crystal; system; method; remark; highest force resisting the escape of O from the surface [eV/Å]; outward z-displacement of O at max. force [Å]; outgoing angle θ_out measured from the normal as the O gets clear of the surface [deg]; E_∥ of O as it clears the surface [eV]; slab kinetic energy as the O atom clears the surface [eV]; max. displacement in the slab as the O gets clear [Å]
reconstructed F-terminated a-Al2O3 surface; recoil ejection of O from the surface, outward normal impulse on the oxygen atom, bound to the surface via 3 aluminum neighbors and recessed 1.41 Å from the highest atom, recoil energy 12.66 eV, one trajectory in a 1.11 nm² cell at 0 K; r2SCAN molecular dynamics; a learned potential made the glass; 7.54; 1.25; 22; 0.14; 0.56; 0.53